Simulation summary

r²SCAN gives SmPt2Ge2 (P4/nmm) a 5d-projected electron count per Sm site in the occupied bands of 2.2, an occupied Sm 5d band center relative to the Fermi level of -2.77 eV, a 5d-projected electron count per Pt site in the occupied bands of 9.0, an occupied Pt 5d band center relative to the Fermi level of -4.09 eV, a 4s-projected electron count per Ge site in the occupied bands of 1.4 and an occupied Ge 4s band center relative to the Fermi level of -9.53 eV.
r²SCAN predicts that BaAg3Zn (P63/mmc) has a 5p-projected electron count per Ba site in the occupied bands of 6.0, an occupied Ba 5p band center relative to the Fermi level of -13.94 eV, a 4d-projected electron count per Ag site in the occupied bands of 9.9, an occupied Ag 4d band center relative to the Fermi level of -4.93 eV, a 3d-projected electron count per Zn site in the occupied bands of 10 and an occupied Zn 3d band center relative to the Fermi level of -7.45 eV.
r²SCAN predicts that Sr2RhZrO6 (Fm-3m) has a 4d-projected electron count per Rh site in the occupied bands of 6.9, an occupied Rh 4d band center relative to the Fermi level of -3.56 eV, a 4d-projected electron count per Zr site in the occupied bands of 2.0, an occupied Zr 4d band center relative to the Fermi level of -4.27 eV, a 2p-projected electron count per O site in the occupied bands of 5.0 and an occupied O 2p band center relative to the Fermi level of -3.37 eV.
r²SCAN gives AgAu4In (C2/m) a 4d-projected electron count per Ag site in the occupied bands of 9.8, an occupied Ag 4d band center relative to the Fermi level of -4.81 eV, a 5d-projected electron count per Au site in the occupied bands of 9.7, an occupied Au 5d band center relative to the Fermi level of -4.56 eV, a 5s-projected electron count per In site in the occupied bands of 1.3 and an occupied In 5s band center relative to the Fermi level of -6.28 eV.
r2SCAN+rVV10 predicts that Cs2NdInCl6 (P21/c) has a 5p-projected electron count per Cs site in the occupied bands of 6.0, a mean energy of the filled cesium 5p states measured from the valence band edge of -7.51 eV, a 5d-projected electron count per Nd site in the occupied bands of 1.6, a 5s-projected electron count per In site in the occupied bands of 1.9, a mean energy of the filled indium 5s states measured from the valence band edge of -1.93 eV and a 5p-projected electron count per In site in the occupied bands of 0.8.
r²SCAN gives TaMnIrGa (F-43m) a 4s-projected electron count per Ga site in the occupied bands of 1.1, a mean energy of the filled gallium 4s states measured from the valence band edge of -8.38 eV, a 4p-projected electron count per Ga site in the occupied bands of 2.5 and a mean energy of the filled gallium 4p states measured from the valence band edge of -4.54 eV.
r²SCAN predicts that LaNiRhSbP (P4/nmm) has a 4d-projected electron count per Rh site in the occupied bands of 8.4, an occupied Rh 4d band center relative to the Fermi level of -2.88 eV, a 5s-projected electron count per Sb site in the occupied bands of 1.5, an occupied Sb 5s band center relative to the Fermi level of -10.50 eV, a 5p-projected electron count per Sb site in the occupied bands of 3.3 and an occupied Sb 5p band center relative to the Fermi level of -4.04 eV.
r²SCAN predicts that WNi4Pt5 (P4/mmm) has a 5d-projected electron count per W site in the occupied bands of 4.9, an occupied W 5d band center relative to the Fermi level of -3.47 eV, a 3d-projected electron count per Ni site in the occupied bands of 8.7, an occupied Ni 3d band center relative to the Fermi level of -1.99 eV, a 5d-projected electron count per Pt site in the occupied bands of 9.0 and an occupied Pt 5d band center relative to the Fermi level of -3.93 eV.
r²SCAN gives Sr3Cu2O7 (I4/mmm) a 3d-projected electron count per Cu site in the occupied bands of 8.8, an occupied Cu 3d band center relative to the Fermi level of -3.75 eV, a 2p-projected electron count per O site in the occupied bands of 5.1 and an occupied O 2p band center relative to the Fermi level of -1.97 eV.
r2SCAN+rVV10 gives Ba3Sn2P4 (P21/c) a 5p-projected electron count per Ba site in the occupied bands of 6.0, a mean energy of the filled barium 5p states measured from the valence band edge of -12.93 eV, a 5s-projected electron count per Sn site in the occupied bands of 1.3, a mean energy of the filled tin 5s states measured from the valence band edge of -7.81 eV, a 5p-projected electron count per Sn site in the occupied bands of 2.4 and a 3p-projected electron count per P site in the occupied bands of 4.4.
r²SCAN gives Ca3TeO6 (R-3) a 5s-projected electron count per Te site in the occupied bands of 0.6, a mean energy of the filled tellurium 5s states measured from the valence band edge of -8.53 eV, a 5p-projected electron count per Te site in the occupied bands of 1.2, a mean energy of the filled tellurium 5p states measured from the valence band edge of -4.65 eV, a 2p-projected electron count per O site in the occupied bands of 5.2 and a mean energy of the filled oxygen 2p states measured from the valence band edge of -1.70 eV.
r2SCAN+U+rVV10 predicts that SnV2Cl6 (C2/m) has a 5s-projected electron count per Sn site in the occupied bands of 2.0, a mean energy of the filled tin 5s states measured from the valence band edge of -5.53 eV, a 5p-projected electron count per Sn site in the occupied bands of 1.3, a 3d-projected electron count per V site in the occupied bands of 3.6, a mean energy of the filled vanadium 3d states measured from the valence band edge of -1.10 eV and a 3p-projected electron count per Cl site in the occupied bands of 5.5.